DFT results

[r2SCAN+rVV10] Re2BrCl7 (P2/c): bulk modulus = 17 GPa
[DFT (r2SCAN)] TaMn (P4/nmm): bulk modulus = 136 GPa